Computed values

* tetragonal NaBH4(110) (P4_2/nmc), 9.0 Å slab: vdW-DF-C09 (remark: doubtful: it includes the strain energy of another functional's geometry) surface energy σ 0.28 J/m²
* FrCuO (Cmcm): r2SCAN cell length a 6.179 Å, b-axis length 10.54 Å, length of lattice vector c 4.997 Å
* In2HfSe3 (P2_1/m), nanosheet, layer count 1: HISS+SOC EA 3.43 eV
* Ru2CoAl2 (I4/mmm), (001) surface, 14.0 Å film: HSE06 density of states within about 0.2 eV of the Fermi energy 0.136 states/eV per atom, spin polarization near the Fermi level 74.33 %, largest atomic spin magnetic moment 2.459 Bohr magnetons
* BaPbHfZrO6 (F-43m): MS1 electron effective mass 0.37 m_0
* 2H-Au: PBEsol density of states within about 0.4 eV of the Fermi energy 0.315 states/eV per atom
* Ge2STe (Pmc21), sheet, 1 layer: rVV10 orientationally averaged effective hole mass (harmonic average) 0.359 m_0
* VOBr2 (Immm), nanosheet, layer count 1: LDA energy of cleavage 0.19 J/m²
* MnCo2PdNi4 (Pmmm): MACE-MPA-0 (machine-learned potential) atomic volume 11.8 A^3/atom
* IrPtGe2 (P21/m): PBEsol Debye temperature from elastic wave velocities 316.7 K
* NaLa2TlSe4 (P2/m): PBEsol computed Eg 1.27 eV
* A15 Nb3Sn, substitutional Cu on the Nb site (Cu_Nb), 1-in-24 replacement: r2SCAN cell length a 5.290 Å, avg. dopant–NN distance (14 neighbors) 3.088 Å, ΔV_atom/V_atom -0.828 %